First-principles data

Calculations on Ru(EtCp)2 adsorbed on hydroxylated wurtzite ZnO(0001), with 5.6 bridging OH per nm² (associative (non-dissociative) adsorption at 0.92 nm⁻²) with rev-vdW-DF2//r2SCAN+rVV10 (remark: not checked against measurements; the slab has an unscreened polarization field) yield an adsorption energy (negative if bound) of -0.86 eV.